Ba2 O12 Si3 Te2 (space group P2_13) by DD-r2SCANH with spin-orbit coupling -> excess of the smallest direct bandgap over the fundamental bandgap at the DD-r2SCANH level 0.00 eV